r²SCAN gives V2MoNi (space group P4/mmm) a fractional change in magnetic moment per fractional change in volume of 2.88 and a B of 207 GPa.
r²SCAN predicts that Hf3MnAl3Si2 (space group P-62m) has a fractional change in magnetic moment per fractional change in volume of 4.39 and a B of 135 GPa.
r²SCAN gives beta-GdH2 a fractional change in magnetic moment per fractional change in volume of 0.06 and a B of 80.2 GPa.
r²SCAN predicts that Mn2Co4GaGe (space group R-3m) has a fractional change in magnetic moment per fractional change in volume of 0.57 and a B of 202 GPa.
r²SCAN gives V3Ni20B6 (vanadium nickel boride) (space group #225) a fractional change in magnetic moment per fractional change in volume of 16.2 and a B of 255 GPa.
r²SCAN predicts that Ti4W intermetallic (space group #11) has a fractional change in magnetic moment per fractional change in volume of 4.67 and a B of 129 GPa.
r²SCAN predicts that La6Y5Mg (space group Immm) has a fractional change in magnetic moment per fractional change in volume of 1.24 and a B of 30.8 GPa.
r²SCAN gives MgGaF6 (magnesium gallium fluoride) (space group #225) a fractional change in magnetic moment per fractional change in volume of 0.03 and a B of 80.7 GPa.
r²SCAN gives CuRh(SO4)2 (space group #12) a fractional change in magnetic moment per fractional change in volume of -3.05 and a B of 51.0 GPa.
r²SCAN predicts that ordered Y2Mg0.5Zn0.5 (space group #123) has a fractional change in magnetic moment per fractional change in volume of -0.10 and a B of 46.4 GPa.
r²SCAN predicts that Co3Ge4 (cobalt germanide) (space group #12) has a fractional change in magnetic moment per fractional change in volume of 2.40 and a B of 129 GPa.
r²SCAN predicts that LaRh2Sb2 (space group P4/nmm) has a fractional change in magnetic moment per fractional change in volume of 2.30 and a B of 122 GPa.
r²SCAN gives BaCr5Se8 (barium chromium selenide) (space group #12) a fractional change in magnetic moment per fractional change in volume of 0.35 and a B of 60.7 GPa.
r²SCAN predicts that Pb2GdAl3O8 (lead gadolinium aluminum oxide) (space group #224) has a fractional change in magnetic moment per fractional change in volume of 0.02 and a B of 108 GPa.
r²SCAN predicts that Ba12SrCa3Ru8O36 (space group P-3m1) has a fractional change in magnetic moment per fractional change in volume of 0.52 and a B of 95.9 GPa.
r²SCAN predicts that Sc6PdIn5 (space group Cmmm) has a fractional change in magnetic moment per fractional change in volume of 1.14 and a B of 77.3 GPa.